Computed values

formula; case; functional; remark; result
free-standing Hf0.5Zr0.5O2 slab (parent phase: polar orthorhombic Pca21, orientation: (001), cation layers: 6); polar axis c, Hf and Zr in alternate planes, 1×2 cell, with 1 × (F⁻ added on the positive face and O replaced by F on the negative face) per 53 Å² cell; r²SCAN+rVV10; "not checked against measurements; includes the effect of the field from its faces' net charge; rough, as the bare film leaves this phase"; reaction energy per pair of surface charges added to the bare film, consuming HF and releasing H2O (negative = favorable) -0.676 eV
antipolar o-ZrO2 (100) film (Pbca, freestanding, 6 cation layers thick); indexed on a 10.1 × 5.3 × 5.1 Å cell, with 1 × (O added as a peroxide) on each face per 27 Å² cell; r²SCAN+rVV10; "not checked against measurements; the bare film is only metastable"; "adsorption energy per O atom as peroxide, relative to the bare film and O2 (negative if favorable) 0.049 eV; ionisation potential shift relative to the clean slab (measured from the bulk valence band maximum, averaged over the two faces) 0.04 eV"